With SevenNet-0 (machine-learned potential), we obtain for Ag2MgSe4Te (Imma) a shear modulus (Hill average) of 14.37 GPa, a Young's modulus (Hill average) of 39.42 GPa, a Poisson's ratio (Hill average) of 0.372, a longitudinal speed of sound in a polycrystal of 3.389 km/s, a transverse speed of sound in a polycrystal of 1.531 km/s and an elastic Debye temperature of 180.4 K. With DFT-PBEsol, we obtain for HoNaO2 (R-3m) a shear modulus (Hill average) of 55.15 GPa, a Young's modulus (Hill average) of 136.6 GPa, an elastic constant C11 of 223.4 GPa, an elastic constant C12 of 60.18 GPa, an elastic constant C13 of 33.79 GPa and an elastic constant C33 of 122.8 GPa. Calculations on O6PSbSc2 (R3m) with SevenNet-0 (machine-learned potential) yield a shear modulus (Hill average) of 24.47 GPa, a Young's modulus (Hill average) of 65.04 GPa, a Poisson's ratio (Hill average) of 0.329, a longitudinal speed of sound in a polycrystal of 5.055 km/s, a transverse speed of sound in a polycrystal of 2.551 km/s and an elastic Debye temperature of 345.6 K. Calculations on AlIn6PSb6 (Imm2) with SevenNet-0 (machine-learned potential) yield a shear modulus (Hill average) of 12.66 GPa, a Young's modulus (Hill average) of 34.33 GPa, a Poisson's ratio (Hill average) of 0.356, a Vickers hardness (empirical estimate) of 1.912 GPa, a longitudinal speed of sound in a polycrystal of 3.307 km/s and a transverse speed of sound in a polycrystal of 1.564 km/s. With SevenNet-0 (machine-learned potential), we obtain for CuAgSi4Sb6 (Cm) a shear modulus (Hill average) of 9.93 GPa, a Young's modulus (Hill average) of 28.03 GPa, a Poisson's ratio (Hill average) of 0.411, a longitudinal speed of sound in a polycrystal of 3.620 km/s, a transverse speed of sound in a polycrystal of 1.407 km/s and an elastic Debye temperature of 156.5 K. Calculations on AgCdS2Tl (P2/c) with PET-OMAD-S (machine-learned potential) yield a shear modulus (Hill average) of 8.18 GPa, a Young's modulus (Hill average) of 22.28 GPa, a Poisson's ratio (Hill average) of 0.362, a longitudinal speed of sound in a polycrystal of 2.401 km/s, a transverse speed of sound in a polycrystal of 1.117 km/s and an elastic Debye temperature of 128.5 K. With SevenNet-0 (machine-learned potential), we obtain for Co8NiAg (P3m1) a shear modulus (Hill average) of 59.59 GPa, a Young's modulus (Hill average) of 161.9 GPa, an elastic constant C11 of 326.0 GPa, an elastic constant C12 of 214.9 GPa, an elastic constant C13 of 93.50 GPa and an elastic constant C33 of 293.3 GPa. Calculations on CGaV3 (Pm-3m) (fixed Ti3GaC cell) with PET-OMat-S (machine-learned potential) yield a shear modulus (Hill average) of 24.06 GPa, a Young's modulus (Hill average) of 67.80 GPa, an elastic constant C11 of 184.7 GPa, an elastic constant C12 of 93.78 GPa, an elastic constant C44 of 15.26 GPa and a Poisson's ratio (Hill average) of 0.409.